[DFT-r2SCAN] TaTiN2 [I41/amd], Mn hopping between interstitial positions, an ordered alloy: Bader charge of Mn (in the lowest state) = 0.34 e, magnetic moment of Mn (in the lowest state) = 0 μB, relaxation volume (in the lowest state) = 16.8 Å³, shortest Mn-N distance (in the lowest state) = 1.86 Å, shortest Mn-Ti distance (in the lowest state) = 1.95 Å